Computed values

## MoTaSe4 [P-6m2, no. 187]
rev-vdW-DF2 results
lowest optical phonon frequency at Γ (imaginary shown as negative): 16.57 cm^-1